wurtzite GaN, In-Mn pair (In_Ga–Mn_Ga), charge +1, spin 3/2, about C1 symmetry, nucleus: Ga with 4 N at 1.93 to 1.97 Å, 3.21 Å from the atom with the most spin
functional: PBEsol on HSE06 geometries
remark: the isotropic part lacks core polarization
isotropic hf interaction constant a of ⁶⁹Ga: 28.9 MHz
⁶⁹Ga anisotropic hyperfine parameter b (A∥ = a + 2b): 2.01 MHz

baddeleyite (ZrO2), Tc substituting for Zr (Tc_Zr), charge +2, spin 1/2, about C1 symmetry, nucleus: O with 1 Tc at 1.98 Å and 2 Zr at 2.12 to 2.13 Å, 1.98 Å from the atom with the most spin
functional: PBEsol on HSE06 geometries
a_iso(¹⁷O): -0.47 MHz
¹⁷O dipolar hyperfine coupling T (A∥ = a_iso + 2T): -4.05 MHz
¹⁷O C_Q: -4.42 MHz
spin-up minus spin-down electron count in the atom's Voronoi cell: 0.020 electrons

fluorinated m-HfO2(-111) with 18.3 F/nm², ligand transfer F* + SiHCl(CH3)2 → H* + SiFCl(CH3)2, which hands H to a top Hf atom (originally bonded to 5 F and 3 O), surface area of 1.31 nm² per cell
functional: ωB97M-V//r²SCAN+rVV10
remark: r2SCAN+rVV10 missed its lab check on barriers; the starting site has a lower form; the surface is metastable, as it has a lower form
intrinsic barrier from the adsorbed state: 1.19 eV
E_TS − E_separated reactants: 0.52 eV
reverse barrier from the adsorbed products: 0.33 eV

gaseous BMe2(acac), name: (acetylacetonato)dimethylborane
functional: ωB97X-D3(BJ)
min. B-C distance (centre to ligand): 1.595 Å
center-to-ligand d_max(B–C): 1.606 Å
center–ligand internuclear distance R(B–O): 1.561 Å
θ(C–B–C): 118 °
bond angle ∠(C–B–O): 108 °
θ(O–B–O): 105 °

amorphous InGaZnO4 slab bearing 6.9 OH per square nanometer of surface, band of the bend of OH bonded to Hf and In (the higher in wavenumber of 2 such; one mode per cell) at the reacting site after the step O-HfCl3* + H2O → O-HfCl2(OH)* + HCl (earlier: HfCl4 binds at O-H and loses Cl as HCl), in-plane cell area of 1.2 nm²
functional: DFT (PBEsol)
remark: not checked against measurements; one small patch, and a learned potential made the glass; other bonds also changed, which the equation doesn't show; the product may have lower forms
infrared intensity per cell for polarization perpendicular to the surface: 19 km/mol

untwisted (0°) bilayer GaS under in-plane interlayer translation from AbbA BccB to AbbA CaaC, stacking order: bottom → top, anions: uppercase
functional: optB86b-vdW
remark: not checked against measurements; this method probably binds layers somewhat too strongly
interlayer binding energy per unit area: 19.13 meV/Å²
interlayer slip barrier: 13.56 meV per unit cell
sliding barrier per area ΔE/A: 1.213 meV/Å²

clean (0001) surface of β-Si3N4, O atom (bonded to H and O; donating an H bond to N) of intact adsorbed H2O2, areal coverage of 0.67 per square nanometer
functional: r²SCAN+rVV10
remark: the surface is metastable, as it has a lower form; at best metastable, as a reacted form is lower
oxygen–hydrogen bond length: 1.03 Å
bond length d(O-O): 1.45 Å
d(H···N) of the donated H-bond: 1.58 Å
height above the topmost non-hydrogen atom of the adsorbate-free surface: 1.7 Å

reaction Ti(N(CH3)2)4* + H* → Ti(N(CH3)2)3* + HN(CH3)2* on Si-terminated C54-TiSi2(111) precovered with 13.2 H per nm², in-plane cell area 1.82 nm²
functional: r²SCAN+rVV10//rev-vdW-DF2
remark: the same calculation in rev-vdW-DF2 missed its lab check on clean surfaces' barriers; the layer has a lower arrangement that the search missed; the surface itself rearranges; the layer rearranges into a lower form than its reference; the search may have missed a lower arrangement of the layer; may include a further rebuilding of the surface; the clean surface was searched harder than the layer; the clean surface's cell may differ in width; the clean surface's value is doubtful
transition-state destabilization relative to the clean surface, both energies referenced to the gas (positive = less stable): 0.96 eV

ordered AlSb0.75As0.25 (No. 215), Au substituting for Al (Au_Al), atomically ordered alloy
functional: r²SCAN+rVV10
net atomic charge of Au from Bader analysis, defect charge state +1: -0.42 e
net atomic charge of Au from Bader analysis, defect charge state -1: -0.48 e
net atomic charge of Au from Bader analysis, defect charge state -2: -0.50 e

cleavage of the Si–C bond in Si(OH)F2-CH3, a molecular model of low-k organosilicate glass, by aqueous HF + H3O⁺, 3 additional explicit water molecules, 1 M preassociated etchant, alternative associative pathway, not the lowest path found
functional: LC-ωPBE-D3(BJ)/SMD//B3LYP-D4
remark: this method missed its lab check
activation free energy at 25 °C (largest rise from the reactants or any earlier minimum): 155.8 kJ/mol

intermediate in the aqueous cleavage of the Si-O bond of Si(OH)2-O in the ring Si(OH)2O(SiH2O)2 (a cluster model of strained SiO2) by two HF, 3 further explicit waters, etchant at 1 mol/L, its parts already together, associative path; at this point: adduct
functional: B3LYP-D4/C-PCM
length of the Si–O bond to the leaving group: 1.790 Å
interatomic distance between Si and F in the new bond: 1.731 Å
∠(new ligand–central atom–leaving group): 176 °

hydroxylated α-Al2O3(0001), with 15.3 bridging OH per nm², band of the bend of OH bonded to two Al (mixed with the Al-O stretch of O bonded to two Al and Zn; the 3rd highest in wavenumber of 4 such; 4 modes per cell) at the reacting site after the step O-SiMe3* + ZnEt2 → O-ZnEt* + SiMe3Et (earlier: SiMe3(NMe2) binds at O-H and loses NMe2 as HNMe2), 1.4 nm² cell
functional: rev-vdW-DF2
remark: not checked against measurements; the product may have lower forms; less sure, as it couples to atoms that were held
infrared intensity per cell for polarization perpendicular to the surface: 53 km/mol